At the PET-OMat-S (machine-learned potential) level, Mo2GaC MAX phase (space group P6_3/mmc, hexagonal) (-1% uniaxial strain parallel to [1-100]) (remark: without LO-TO splitting) shows a highest optical phonon frequency at Γ of 593 cm⁻¹.